DD-PBE0 on HSE06 geometries predicts that F_O–Hf_Al in alpha-aluminum(III) oxide (R3̄c) (charge +1, spin 1/2, about C1 symmetry, nucleus: F with 2 Al at 1.77 to 1.96 Å and 1 Hf at 2.10 Å, part of the defect, 2.1 Å from the atom with the most spin) has an isotropic ¹⁹F hyperfine coupling constant of 307 MHz, an anisotropic hf coupling A_aniso of ¹⁹F (A∥ = A_iso + 2A_aniso) of 80.0 MHz and a spin density integrated over the atom's Voronoi cell of 0.099 electrons.

PBEsol on HSE06 geometries predicts that N_O–Fᵢ in monoclinic zirconium(IV) oxide (charge -1, spin 1/2, on the O site with 3 Zr at a mean 2.09 Å, about C1 symmetry, nucleus: F with 1 N at 2.16 Å, 3 Zr at 2.23 to 2.54 Å and 3 O at 2.36 to 2.47 Å, part of the defect, 2.16 Å from the atom with the most spin) (remark: this charge is never the stable one; in a test radical the isotropic part was over 25% off the all-electron value) has an isotropic ¹⁹F hyperfine coupling constant of 465 MHz and an anisotropic hf coupling A_aniso of ¹⁹F (A∥ = A_iso + 2A_aniso) of 163 MHz.